Calculated properties

* tetragonal lead(IV) sulfide (PbS2) (space group P4_2/nmc, No. 137), start: HSE06: GW (G₀W₀@HSE06) theoretical energy band gap 0.84 eV
* monoclinic K2ZrTe3(1 0 1) surface (space group P2_1/m, No. 11): DFT-r2SCAN specific surface energy 0.17 J/m^2